Calculated properties

[B2GP-PLYP-D3(BJ)//ωB97X-D3(BJ)] gas-phase dissociative electron attachment e⁻ + NbF5(PMe3) → NbF4(PMe3) + F⁻ (remark: not checked against measurements): thermodynamic threshold energy at 0 K = 2.07 eV
[PBE0-D3(BJ)//ωB97X-D3(BJ)] gas-phase ion-pair formation e⁻ + La(NMe2)2(OH) → La(NMe2)2⁺ + OH⁻ + e⁻ (remark: not checked against measurements): thermodynamic threshold energy at 0 K = 8.03 eV
[CCSD(T)//ωB97X-D3(BJ)] gas-phase dissociative electron attachment e⁻ + SnCl3(OMe) → SnCl3 + OCH3⁻ (remark: not checked against measurements): thermodynamic threshold energy at 0 K = 1.68 eV
[ωB97M-V//ωB97X-D3(BJ)] gas-phase ion-pair formation e⁻ + BMe2(NiPr2) → BMe(NiPr2)⁺ + CH3⁻ + e⁻ (remark: not checked against measurements): thermodynamic threshold energy at 0 K = 9.32 eV
[B2GP-PLYP-D3(BJ)//ωB97X-D3(BJ)] the gas-phase dissociative ionization e⁻ + Cr(CO)4(NH3) → Cr(CO)3(NH3) + CO⁺ + 2 e⁻ (remark: not checked against measurements): thermodynamic threshold energy at 0 K = 15.77 eV
[B2GP-PLYP-D3(BJ)//ωB97X-D3(BJ)] the gas-phase ion-pair formation e⁻ + NbCl4(OSiMe3) → NbCl4⁻ + OSiMe3⁺ (rearranged) + e⁻ (remark: not checked against measurements): thermodynamic threshold energy at 0 K = 7.73 eV
[CCSD(T)//ωB97X-D3(BJ)] gas-phase ion-pair formation e⁻ + PdCp(allyl) → PdCp⁺ + allyl⁻ + e⁻ (remark: not checked against measurements): thermodynamic threshold energy at 0 K = 9.77 eV
[B2GP-PLYP-D3(BJ)//ωB97X-D3(BJ)] the gas-phase dissociative electron attachment e⁻ + Al(OH)(Me-amd)2 → Al(OH)(Me-amd) + Me-amd⁻, Me-amd: N,N'-dimethylacetamidinato (remark: not checked against measurements): thermodynamic threshold energy at 0 K = 3.09 eV
[B2GP-PLYP-D3(BJ)//ωB97X-D3(BJ)] the gas-phase dissociative ionization e⁻ + Se(NH2)(NHtBu) → Se(NHtBu) + NH2⁺ + 2 e⁻ (remark: not checked against measurements): thermodynamic threshold energy at 0 K = 13.22 eV
[PBE0-D3(BJ)//ωB97X-D3(BJ)] the gas-phase dissociative electron attachment e⁻ + Se(NH2)(OtBu) → Se(OtBu)⁻ + NH2 (remark: not checked against measurements): thermodynamic threshold energy at 0 K = 0.81 eV
[B2GP-PLYP-D3(BJ)//ωB97X-D3(BJ)] the gas-phase dissociative electron attachment e⁻ + MnCp(CO)2(NH3) → Mn(CO)2(NH3) + Cp⁻ (remark: not checked against measurements; the double hybrid and the other functionals disagree): thermodynamic threshold energy at 0 K = 3.58 eV
[B2GP-PLYP-D3(BJ)//ωB97X-D3(BJ)] the gas-phase dissociative electron attachment e⁻ + CoEt(CO)4 → Co(CO)4 + C2H5⁻ (remark: not checked against measurements; the double hybrid and the other functionals disagree; spin-contaminated): thermodynamic threshold energy at 0 K = 3.22 eV